formula & space group & case & method & remark & ΔE$_{sub}$ [eV] \\
\hline
Ag$_{5}$Pb$_{2}$O$_{6}$ & P$\bar{3}$1m & Sb-on-Pb substitution (SbPb), 1 in every 4 substituted & PET-OMat-S (machine-learned potential) & - & -1.85 \\
beta-Si$_{3}$N$_{4}$ & - & O-on-N substitution (ON) (site 1 of 2), 1 in every 16 substituted & LDA & doubtful: it includes the strain energy of another functional's geometry & 1.32 \\
InGaSe2 & - & Cd substituting for In in a sheet, 1 in 9 & GGA-PBEsol & - & 1.13 \\
V$_{6}$GaSi & Pm$\bar{3}$ & Ge-on-Ga substitution (Ge$_{Ga}$), 1 in every 4 substituted & GGA-PBEsol & - & -0.78 \\
InGaO$_{3}$ & Cm & Hg-on-In substitution (HgIn) (6-fold site), 1 in every 6 substituted & r²SCAN & doubtful: it includes the strain energy of another functional's geometry & 5.21 \\
PbCdSeTe & R3m & Br substituting for Te, 1 in 7 & PET-OMAD-S (machine-learned potential) & - & -0.96 \\
ordered Mg$_{0.5}$Zn$_{0.5}$O & P3m1 & Ag-on-Zn substitution (AgZn), biaxial ε$_{∥}$ = +3% on (0001), doping level 1/9 & GGA-PBEsol & - & 3.73 \\
fcc Ru & - & Au on a lattice site (AuRu), 1 in every 27 substituted & r²SCAN & - & 0.59 \\
SiO$_{2}$ & C2 & Ga-on-Si substitution (GaSi) (site 2 of 3), 1 in every 8 substituted & MACE-MPA-0 (machine-learned potential) & - & 4.54 \\
Cd3TeS2 & Cm & I substituting for Te, 1 in 6 & SevenNet-l3i5 (machine-learned potential) & - & -0.29 \\
Pb$_{5}$SnSe$_{6}$ & P2/m & Ag-on-Pb substitution (AgPb) (site 3 of 3), 1 in every 10 substituted & PET-OMat-S (machine-learned potential) & - & 1.18 \\
LuScO$_{3}$ & P3m1 & Pb-on-Sc substitution (PbSc), 1 in every 6 substituted & MACE-MPA-0 (machine-learned potential) & - & 6.70 \\